DFT results

polar orthorhombic (Pca21) HfO₂ with Ce on 6.25% of the cation sites, (001) film at +2% biaxial strain, one quasi-random Hf30Ce2O64 cell, single domain, axis 1 the long one and 3 along the polarization as counted from fluorite | DFT (PBEsol) (remark: not checked against measurements) | elastic stiffness C11: 257 GPa | elastic stiffness C22: 362 GPa | elastic stiffness C33: 344 GPa | elastic stiffness C23: 112 GPa | elastic stiffness C13: 77 GPa | elastic stiffness C12: 85 GPa
wurtzite GaN with Sr on 8.33% of the cation sites and Ge on 8.33% of the cation sites, stress-free, one quasi-random Ga40Sr4Ge4N48 cell, single domain | DFT (PBEsol) (remark: not checked against measurements) | elastic stiffness C11: 284 GPa | elastic stiffness C12: 115 GPa | elastic stiffness C13: 93 GPa | elastic stiffness C33: 303 GPa | elastic stiffness C44: 75 GPa
polar orthorhombic (Pca21) ZrO2 with Ta on 3.12% of the cation sites and N on 1.56% of the anion sites, stress-free, one quasi-random Zr31TaO63N cell, single domain, axis 1 the long one and 3 along the polarization as counted from fluorite | DFT-LDA (remark: not checked against measurements) | elastic stiffness C11: 405 GPa | elastic stiffness C22: 396 GPa | elastic stiffness C33: 379 GPa | elastic stiffness C23: 135 GPa | elastic stiffness C13: 129 GPa | elastic stiffness C12: 166 GPa
gallium-doped wurtzite Al₀.₆₇Sc₀.₃₃N (16.7% of cation sites), (0001) film at +3% biaxial strain, one quasi-random Al24Sc16Ga8N48 cell, single domain | r2SCAN+rVV10 (remark: not checked against measurements) | elastic stiffness C11: 280 GPa | elastic stiffness C12: 131 GPa | elastic stiffness C13: 124 GPa | elastic stiffness C33: 157 GPa | elastic stiffness C44: 116 GPa
boron-doped wurtzite AlN (25% of cation sites), stress-free, one quasi-random Al36B12N48 cell, single domain | DFT-LDA (remark: not checked against measurements) | elastic stiffness C11: 447 GPa | elastic stiffness C12: 156 GPa | elastic stiffness C13: 123 GPa | elastic stiffness C33: 399 GPa | elastic stiffness C44: 131 GPa
Al- and F-doped o-HfO₂ (Pca2₁), Al on 12.5% of cation sites and F on 6.25% of anion sites, stress-free, one quasi-random Hf28Al4O60F4 cell, single domain, axis 1 the long one and 3 along the polarization as counted from fluorite | DFT (PBEsol) (remark: not checked against measurements; a more distorted form of the stress-free polar phase is lower) | elastic stiffness C11: 278 GPa | elastic stiffness C22: 351 GPa | elastic stiffness C33: 371 GPa | elastic stiffness C23: 121 GPa | elastic stiffness C13: 75 GPa | elastic stiffness C12: 102 GPa
noncentrosymmetric orthorhombic Pca2₁ polymorph of HfO₂, (101) film at -3% biaxial strain, single domain, axis 1 the long one and 3 along the polarization as counted from fluorite | r2SCAN+rVV10 (remark: not checked against measurements) | elastic stiffness C11: 468 GPa | elastic stiffness C22: 406 GPa | elastic stiffness C33: 411 GPa | elastic stiffness C23: 146 GPa | elastic stiffness C13: 145 GPa | elastic stiffness C12: 206 GPa
HfO₂:Ba (Pca2₁, 6.25% cation-site substitution, 3.12% of O sites vacant for charge balance), (001) film at 0% biaxial strain, one quasi-random Hf30Ba2O62 cell, single domain, axis 1 the long one and 3 along the polarization as counted from fluorite | DFT-LDA (remark: not checked against measurements) | elastic stiffness C11: 380 GPa | elastic stiffness C22: 340 GPa | elastic stiffness C33: 347 GPa | elastic stiffness C23: 114 GPa | elastic stiffness C13: 119 GPa | elastic stiffness C12: 144 GPa
lutetium-doped wurtzite Al₀.₈₃Sc₀.₁₇N (8.33% of cation sites), stress-free, one quasi-random Al36Sc8Lu4N48 cell, single domain | HSE06 hybrid DFT (remark: not checked against measurements) | elastic stiffness C11: 321 GPa | elastic stiffness C12: 148 GPa | elastic stiffness C13: 128 GPa | elastic stiffness C33: 247 GPa | elastic stiffness C44: 104 GPa
wurtzite Zn0.67Mg0.33O with In on 8.33% of the cation sites and compensating vacancies on 4.17% of the cation sites, stress-free, one quasi-random Zn26Mg16In4O48 cell, single domain | DFT-LDA (remark: not checked against measurements) | elastic stiffness C11: 195 GPa | elastic stiffness C12: 125 GPa | elastic stiffness C13: 101 GPa | elastic stiffness C33: 107 GPa | elastic stiffness C44: 45 GPa
polar orthorhombic (Pca21) ZrO2 with Si on 6.25% of the cation sites, (111) film at 0% biaxial strain, one quasi-random Zr30Si2O64 cell, single domain, axis 1 the long one and 3 along the polarization as counted from fluorite | r2SCAN+rVV10 (remark: not checked against measurements) | elastic stiffness C11: 313 GPa | elastic stiffness C22: 373 GPa | elastic stiffness C33: 381 GPa | elastic stiffness C23: 133 GPa | elastic stiffness C13: 104 GPa | elastic stiffness C12: 122 GPa
calcium- and silicon-codoped wurtzite GaN, with 8.33% and 8.33% of cation sites occupied, respectively, (0001) film at -2% biaxial strain, one quasi-random Ga40Ca4Si4N48 cell, single domain | r2SCAN meta-GGA (remark: not checked against measurements) | elastic stiffness C11: 348 GPa | elastic stiffness C12: 148 GPa | elastic stiffness C13: 109 GPa | elastic stiffness C33: 377 GPa | elastic stiffness C44: 78 GPa
polar orthorhombic (Pca21) ZrO₂ with Ce on 12.5% of the cation sites, (001) film at 0% biaxial strain, one quasi-random Zr28Ce4O64 cell, single domain, axis 1 the long one and 3 along the polarization as counted from fluorite | DFT (PBEsol) (remark: not checked against measurements) | elastic stiffness C11: 339 GPa | elastic stiffness C22: 366 GPa | elastic stiffness C33: 361 GPa | elastic stiffness C23: 133 GPa | elastic stiffness C13: 118 GPa | elastic stiffness C12: 142 GPa
Y–Ge co-doped polar o-phase ZrO₂ (Pca2_1) with Y on 12.5% and Ge on 6.25% of cation sites, compensated by vacancies on 3.12% of O sites, stress-free, one quasi-random Zr26Y4Ge2O62 cell, single domain, axis 1 the long one and 3 along the polarization as counted from fluorite | DFT (PBEsol) (remark: not checked against measurements) | elastic stiffness C11: 293 GPa | elastic stiffness C22: 351 GPa | elastic stiffness C33: 338 GPa | elastic stiffness C23: 116 GPa | elastic stiffness C13: 97 GPa | elastic stiffness C12: 120 GPa
polar orthorhombic (Pca21) ZrO2 with Y on 6.25% of the cation sites and Nb on 6.25% of the cation sites, (001) film at 0% biaxial strain, one quasi-random Zr28Y2Nb2O64 cell, single domain, axis 1 the long one and 3 along the polarization as counted from fluorite | r2SCAN+rVV10 (remark: not checked against measurements) | elastic stiffness C11: 358 GPa | elastic stiffness C22: 378 GPa | elastic stiffness C33: 365 GPa | elastic stiffness C23: 123 GPa | elastic stiffness C13: 106 GPa | elastic stiffness C12: 139 GPa
wurtzite polymorph of Al₀.₇₅Sc₀.₂₅N with 4.17 vacancies per 100 cation sites charge-balanced by 4.17 vacancies per 100 N sites, stress-free, one quasi-random Al34Sc12N46 cell, single domain | DFT (PBEsol) | elastic stiffness C11: 272 GPa | elastic stiffness C12: 139 GPa | elastic stiffness C13: 108 GPa | elastic stiffness C33: 152 GPa | elastic stiffness C44: 91 GPa
indium-doped wurtzite GaN (16.7% of cation sites), (0001) film at -1% biaxial strain, one quasi-random Ga40In8N48 cell, single domain | r2SCAN meta-GGA (remark: not checked against measurements) | elastic stiffness C11: 344 GPa | elastic stiffness C12: 142 GPa | elastic stiffness C13: 101 GPa | elastic stiffness C33: 378 GPa | elastic stiffness C44: 85 GPa
magnesium-doped wurtzite ZnO (50% of cation sites), stress-free, one quasi-random Zn24Mg24O48 cell, single domain | DFT-LDA (remark: not checked against measurements) | elastic stiffness C11: 210 GPa | elastic stiffness C12: 123 GPa | elastic stiffness C13: 111 GPa | elastic stiffness C33: 188 GPa | elastic stiffness C44: 45 GPa
indium-doped wurtzite GaN (33.3% of cation sites), (0001) film at -1% biaxial strain, one quasi-random Ga32In16N48 cell, single domain | DFT-LDA (remark: not checked against measurements) | elastic stiffness C11: 319 GPa | elastic stiffness C12: 142 GPa | elastic stiffness C13: 106 GPa | elastic stiffness C33: 355 GPa | elastic stiffness C44: 74 GPa
polar Pca2₁ phase of ZrO₂ with 12.5 cat.% Al and compensating vacancies on 3.12% of O sites, the Al filling adjacent cation planes perpendicular to b in turn, stress-free, Zr28Al4O62 cell, single domain, axis 1 the long one and 3 along the polarization as counted from fluorite | r2SCAN+rVV10 (remark: not checked against measurements; the polar phase is strongly distorted) | elastic stiffness C11: 289 GPa | elastic stiffness C22: 395 GPa | elastic stiffness C33: 404 GPa | elastic stiffness C23: 131 GPa | elastic stiffness C13: 102 GPa | elastic stiffness C12: 114 GPa
lithium- and niobium-codoped wurtzite GaN, with 8.33% and 8.33% of cation sites occupied, respectively, stress-free, one quasi-random Ga40Li4Nb4N48 cell, single domain | r2SCAN+rVV10 (remark: not checked against measurements) | elastic stiffness C11: 306 GPa | elastic stiffness C12: 129 GPa | elastic stiffness C13: 93 GPa | elastic stiffness C33: 291 GPa | elastic stiffness C44: 81 GPa
Hf₀.₅Zr₀.₅O₂:Mg (Pca2₁, 3.12% cation-site substitution, 1.56% of O sites vacant for charge balance), (111) film at -2% biaxial strain, one quasi-random Zr16Hf15MgO63 cell, single domain, axis 1 the long one and 3 along the polarization as counted from fluorite | DFT (PBEsol) (remark: not checked against measurements) | elastic stiffness C11: 403 GPa | elastic stiffness C22: 391 GPa | elastic stiffness C33: 379 GPa | elastic stiffness C23: 136 GPa | elastic stiffness C13: 135 GPa | elastic stiffness C12: 169 GPa
HfO₂:In (Pca2₁, 6.25% cation-site substitution, 1.56% of O sites vacant for charge balance), (001) film at +2% biaxial strain, one quasi-random Hf30In2O63 cell, single domain, axis 1 the long one and 3 along the polarization as counted from fluorite | r2SCAN+rVV10 (remark: not checked against measurements) | elastic stiffness C11: 271 GPa | elastic stiffness C22: 376 GPa | elastic stiffness C33: 369 GPa | elastic stiffness C23: 115 GPa | elastic stiffness C13: 80 GPa | elastic stiffness C12: 88 GPa
erbium-doped wurtzite AlN (25% of cation sites), stress-free, one quasi-random Al36Er12N48 cell, single domain | DFT (PBEsol) (remark: not checked against measurements) | elastic stiffness C11: 278 GPa | elastic stiffness C12: 133 GPa | elastic stiffness C13: 120 GPa | elastic stiffness C33: 242 GPa | elastic stiffness C44: 84 GPa
polar orthorhombic (Pca21) Hf0.5Zr0.5O2 with Sr on 6.25% of the cation sites and compensating vacancies on 3.12% of the O sites, stress-free, one quasi-random Hf15Zr15Sr2O62 cell, single domain, axis 1 the long one and 3 along the polarization as counted from fluorite | DFT (PBEsol) (remark: not checked against measurements) | elastic stiffness C11: 340 GPa | elastic stiffness C22: 337 GPa | elastic stiffness C33: 342 GPa | elastic stiffness C23: 115 GPa | elastic stiffness C13: 111 GPa | elastic stiffness C12: 136 GPa
Pca2₁ Hf₀.₅Zr₀.₅O₂ with Ca on 6.25% and Nb on 12.5% of the cation sites, stress-free, one quasi-random Hf13Zr13Nb4Ca2O64 cell, single domain, axis 1 the long one and 3 along the polarization as counted from fluorite | r2SCAN+rVV10 (remark: not checked against measurements) | elastic stiffness C11: 357 GPa | elastic stiffness C22: 374 GPa | elastic stiffness C33: 359 GPa | elastic stiffness C23: 123 GPa | elastic stiffness C13: 104 GPa | elastic stiffness C12: 137 GPa
polar orthorhombic (space group No. 29) ZrO₂ with Ge on 6.25% of cation sites and uncompensated V_O on 3.12% of the O sublattice, stress-free, one quasi-random Zr30Ge2O62 cell, single domain, axis 1 the long one and 3 along the polarization as counted from fluorite | r2SCAN+rVV10 (remark: not checked against measurements) | elastic stiffness C11: 312 GPa | elastic stiffness C22: 328 GPa | elastic stiffness C33: 312 GPa | elastic stiffness C23: 97 GPa | elastic stiffness C13: 77 GPa | elastic stiffness C12: 108 GPa
ZrO₂:Zn (Pca2₁, 3.12% cation-site substitution, 1.56% of O sites vacant for charge balance), (111) film at -2% biaxial strain, one quasi-random Zr31ZnO63 cell, single domain, axis 1 the long one and 3 along the polarization as counted from fluorite | DFT (PBEsol) (remark: not checked against measurements) | elastic stiffness C11: 382 GPa | elastic stiffness C22: 368 GPa | elastic stiffness C33: 354 GPa | elastic stiffness C23: 127 GPa | elastic stiffness C13: 126 GPa | elastic stiffness C12: 160 GPa
wurtzite GaN with Si on 12.5% of the cation sites and compensating vacancies on 4.17% of the cation sites, stress-free, one quasi-random Ga40Si6N48 cell, single domain | DFT (PBEsol) (remark: not checked against measurements) | elastic stiffness C11: 330 GPa | elastic stiffness C12: 120 GPa | elastic stiffness C13: 87 GPa | elastic stiffness C33: 361 GPa | elastic stiffness C44: 89 GPa
polar orthorhombic (Pca21) HfO₂ with Sn on 6.25% of the cation sites, (111) film at +2% biaxial strain, one quasi-random Hf30Sn2O64 cell, single domain, axis 1 the long one and 3 along the polarization as counted from fluorite | r2SCAN meta-GGA (remark: not checked against measurements) | elastic stiffness C11: 202 GPa | elastic stiffness C22: 374 GPa | elastic stiffness C33: 370 GPa | elastic stiffness C23: 104 GPa | elastic stiffness C13: 31 GPa | elastic stiffness C12: 67 GPa
wurtzite Al0.75Sc0.25N with In on 16.7% of the cation sites, stress-free, one quasi-random Al28Sc12In8N48 cell, single domain | r2SCAN+rVV10 (remark: not checked against measurements) | elastic stiffness C11: 299 GPa | elastic stiffness C12: 140 GPa | elastic stiffness C13: 123 GPa | elastic stiffness C33: 246 GPa | elastic stiffness C44: 89 GPa
strontium- and silicon-codoped wurtzite AlN, with 8.33% and 8.33% of cation sites occupied, respectively, stress-free, one quasi-random Al40Sr4Si4N48 cell, single domain | DFT (PBEsol) (remark: not checked against measurements) | elastic stiffness C11: 313 GPa | elastic stiffness C12: 123 GPa | elastic stiffness C13: 107 GPa | elastic stiffness C33: 313 GPa | elastic stiffness C44: 91 GPa